Relaxed structures from a DFT study of TaAl3 (I4/mmm); D022 structure, in shear on (110) along [1-10]

They can include metastable forms, forms that only their symmetry keeps from distorting, and reference structures, such as a clean host or a free molecule. Many lattices were held, and may come from another functional.

The crystal (TaAl3), relaxed in r2SCAN with its shear strain held at 1.4% and its other strains free:
{"group": "Immm", "cell": {"a": 3.806, "b": 3.859, "c": 8.497}, "sites": [["Al", "2a", 0, 0, 0], ["Al", "4j", 0, 0.5, 0.2499], ["Ta", "2c", 0, 0, 0.5]]}

The crystal (TaAl3), relaxed in r2SCAN with its shear strain held at 3.5% and its other strains free:
{"group": "C2/m", "cell": {"a": 5.419, "b": 8.501, "c": 3.766, "beta": 133.98}, "sites": [["Al", "2b", 0, 0.5, 0], ["Al", "4h", 0, 0.2497, 0.5], ["Ta", "2a", 0, 0, 0]]}

The crystal (TaAl3), relaxed in r2SCAN with its shear strain held at 7% and its other strains free:
{"group": "C2/m", "cell": {"a": 5.416, "b": 8.517, "c": 3.699, "beta": 132.91}, "sites": [["Al", "2b", 0, 0.5, 0], ["Al", "4h", 0, 0.2493, 0.5], ["Ta", "2a", 0, 0, 0]]}

The crystal (TaAl3), relaxed in r2SCAN with its shear strain held at 10.5% and its other strains free:
{"group": "C2/m", "cell": {"a": 5.411, "b": 8.543, "c": 3.632, "beta": 131.8}, "sites": [["Al", "2b", 0, 0.5, 0], ["Al", "4h", 0, 0.2487, 0.5], ["Ta", "2a", 0, 0, 0]]}

The crystal (TaAl3), relaxed in r2SCAN with its shear strain held at 14% and its other strains free:
{"group": "C2/m", "cell": {"a": 5.407, "b": 8.58, "c": 3.566, "beta": 130.67}, "sites": [["Al", "2b", 0, 0.5, 0], ["Al", "4h", 0, 0.2484, 0.5], ["Ta", "2a", 0, 0, 0]]}

The crystal (TaAl3), relaxed in r2SCAN with its shear strain held at 17.5% and its other strains free:
{"group": "C2/m", "cell": {"a": 5.404, "b": 8.626, "c": 3.5, "beta": 129.53}, "sites": [["Al", "2b", 0, 0.5, 0], ["Al", "4h", 0, 0.2484, 0.5], ["Ta", "2a", 0, 0, 0]]}

The crystal (TaAl3), relaxed in r2SCAN with its shear strain held at 21% and its other strains free:
{"group": "C2/m", "cell": {"a": 5.402, "b": 8.687, "c": 3.433, "beta": 128.39}, "sites": [["Al", "2b", 0, 0.5, 0], ["Al", "4h", 0, 0.2488, 0.5], ["Ta", "2a", 0, 0, 0]]}

The crystal (TaAl3), relaxed in r2SCAN with its shear strain held at 24.5% and its other strains free:
{"group": "C2/m", "cell": {"a": 5.409, "b": 8.763, "c": 3.363, "beta": 127.35}, "sites": [["Al", "2b", 0, 0.5, 0], ["Al", "4h", 0, 0.2495, 0.5], ["Ta", "2a", 0, 0, 0]]}

The crystal (TaAl3), relaxed in r2SCAN with its shear strain held at 18.83% and its other strains free:
{"group": "C2/m", "cell": {"a": 5.403, "b": 8.648, "c": 3.475, "beta": 129.09}, "sites": [["Al", "2b", 0, 0.5, 0], ["Al", "4h", 0, 0.2485, 0.5], ["Ta", "2a", 0, 0, 0]]}

The crystal (TaAl3), relaxed in PBEsol with its shear strain held at 1.4% and its other strains free:
{"group": "Immm", "cell": {"a": 3.803, "b": 3.857, "c": 8.504}, "sites": [["Al", "2a", 0, 0, 0], ["Al", "4j", 0, 0.5, 0.2499], ["Ta", "2c", 0, 0, 0.5]]}

The crystal (TaAl3), relaxed in PBEsol with its shear strain held at 3.5% and its other strains free:
{"group": "C2/m", "cell": {"a": 5.416, "b": 8.508, "c": 3.763, "beta": 133.98}, "sites": [["Al", "2b", 0, 0.5, 0], ["Al", "4h", 0, 0.2496, 0.5], ["Ta", "2a", 0, 0, 0]]}

The crystal (TaAl3), relaxed in PBEsol with its shear strain held at 7% and its other strains free:
{"group": "C2/m", "cell": {"a": 5.413, "b": 8.525, "c": 3.697, "beta": 132.91}, "sites": [["Al", "2b", 0, 0.5, 0], ["Al", "4h", 0, 0.2492, 0.5], ["Ta", "2a", 0, 0, 0]]}

The crystal (TaAl3), relaxed in PBEsol with its shear strain held at 10.5% and its other strains free:
{"group": "C2/m", "cell": {"a": 5.409, "b": 8.551, "c": 3.63, "beta": 131.81}, "sites": [["Al", "2b", 0, 0.5, 0], ["Al", "4h", 0, 0.2487, 0.5], ["Ta", "2a", 0, 0, 0]]}

The crystal (TaAl3), relaxed in PBEsol with its shear strain held at 14% and its other strains free:
{"group": "C2/m", "cell": {"a": 5.406, "b": 8.589, "c": 3.564, "beta": 130.69}, "sites": [["Al", "2b", 0, 0.5, 0], ["Al", "4h", 0, 0.2486, 0.5], ["Ta", "2a", 0, 0, 0]]}

The crystal (TaAl3), relaxed in PBEsol with its shear strain held at 21% and its other strains free:
{"group": "C2/m", "cell": {"a": 5.407, "b": 8.696, "c": 3.432, "beta": 128.45}, "sites": [["Al", "2b", 0, 0.5, 0], ["Al", "4h", 0, 0.249, 0.5], ["Ta", "2a", 0, 0, 0]]}

The crystal (TaAl3), relaxed in PBEsol with its shear strain held at 19.25% and its other strains free:
{"group": "C2/m", "cell": {"a": 5.403, "b": 8.666, "c": 3.466, "beta": 128.98}, "sites": [["Al", "2b", 0, 0.5, 0], ["Al", "4h", 0, 0.2487, 0.5], ["Ta", "2a", 0, 0, 0]]}

The crystal (TaAl3), relaxed in PBEsol with its shear strain held at 17.5% and its other strains free:
{"group": "C2/m", "cell": {"a": 5.404, "b": 8.638, "c": 3.499, "beta": 129.55}, "sites": [["Al", "2b", 0, 0.5, 0], ["Al", "4h", 0, 0.2486, 0.5], ["Ta", "2a", 0, 0, 0]]}

The crystal (TaAl3), relaxed in RPBE with its shear strain held at 1.4% and its other strains free:
{"group": "Immm", "cell": {"a": 3.854, "b": 3.909, "c": 8.611}, "sites": [["Al", "2a", 0, 0, 0], ["Al", "4j", 0, 0.5, 0.2499], ["Ta", "2c", 0, 0, 0.5]]}

The crystal (TaAl3), relaxed in RPBE with its shear strain held at 3.5% and its other strains free:
{"group": "C2/m", "cell": {"a": 5.488, "b": 8.616, "c": 3.813, "beta": 133.98}, "sites": [["Al", "2b", 0, 0.5, 0], ["Al", "4h", 0, 0.2497, 0.5], ["Ta", "2a", 0, 0, 0]]}

The crystal (TaAl3), relaxed in RPBE with its shear strain held at 7% and its other strains free:
{"group": "C2/m", "cell": {"a": 5.485, "b": 8.632, "c": 3.746, "beta": 132.91}, "sites": [["Al", "2b", 0, 0.5, 0], ["Al", "4h", 0, 0.2493, 0.5], ["Ta", "2a", 0, 0, 0]]}

The crystal (TaAl3), relaxed in RPBE with its shear strain held at 10.5% and its other strains free:
{"group": "C2/m", "cell": {"a": 5.48, "b": 8.659, "c": 3.679, "beta": 131.8}, "sites": [["Al", "2b", 0, 0.5, 0], ["Al", "4h", 0, 0.2489, 0.5], ["Ta", "2a", 0, 0, 0]]}

The crystal (TaAl3), relaxed in RPBE with its shear strain held at 14% and its other strains free:
{"group": "C2/m", "cell": {"a": 5.477, "b": 8.698, "c": 3.612, "beta": 130.67}, "sites": [["Al", "2b", 0, 0.5, 0], ["Al", "4h", 0, 0.2487, 0.5], ["Ta", "2a", 0, 0, 0]]}

The crystal (TaAl3), relaxed in RPBE with its shear strain held at 21% and its other strains free:
{"group": "C2/m", "cell": {"a": 5.477, "b": 8.808, "c": 3.478, "beta": 128.43}, "sites": [["Al", "2b", 0, 0.5, 0], ["Al", "4h", 0, 0.2492, 0.5], ["Ta", "2a", 0, 0, 0]]}

The crystal (TaAl3), relaxed in RPBE with its shear strain held at 19.25% and its other strains free:
{"group": "C2/m", "cell": {"a": 5.474, "b": 8.776, "c": 3.512, "beta": 128.96}, "sites": [["Al", "2b", 0, 0.5, 0], ["Al", "4h", 0, 0.2489, 0.5], ["Ta", "2a", 0, 0, 0]]}

The crystal (TaAl3), relaxed in RPBE with its shear strain held at 17.5% and its other strains free:
{"group": "C2/m", "cell": {"a": 5.475, "b": 8.747, "c": 3.546, "beta": 129.54}, "sites": [["Al", "2b", 0, 0.5, 0], ["Al", "4h", 0, 0.2488, 0.5], ["Ta", "2a", 0, 0, 0]]}
